Calculated properties

perovskite SrTiO3 with 1 Zr for Ti in 4 formula units, (001) film at -1% biaxial strain, space group P1, pseudocubic axes a ≤ b | r²SCAN+rVV10 (remark: not checked against measurements; for one orientation of the dopants; the cell is polar, so this may be a frozen ferroelectric's response; omits the quantum motion that keeps real SrTiO3 non-polar; includes local shifts around the defects) | ionic polarization from formal charges: 10.3 μC/cm²